Calculated properties

formula & system & functional & remark & result \\
\hline
GaN(10-10), with one OH on each top Ga and one H on each top N, after replacing 1.0 OH per nm² by F & reaction OH(surface) + 1/2 F2(g) → F(surface) + 1/2 O2(g) + 1/2 H2(g), 0.99 nm² cell & rev-vdW-DF2//r²SCAN+rVV10 & not checked against measurements & mean reaction energy (from zero up to this coverage) -0.51 eV \\
O adsorbed at 14.4 per nm² on H-terminated Ge(111) (one H on each top Ge) & reaction 1/2 O2(g) → O(surface), surface unit cell of 1.25 nm² & r²SCAN+rVV10 & this method missed its lab check on metals; a rebuilt layer, which a real surface needn't reach & mean reaction energy (from zero up to this coverage) -2.57 eV; mean reaction energy (from 7.2 per nm² up to this coverage) -2.55 eV \\